{"formula": "Al2Ca", "sg": "Fd-3m", "xc": "PBEsol + defect scattering theory", "remark": "not checked against measurements; this defect holds the excess only below a site fraction of about 4e-09 at 400 °C", "off-stoichiometry residual resistivity coefficient per at.% Ca excess, for Ca-rich material with V_Al vacancies at low defect concentration [uOhm cm]": 47.4}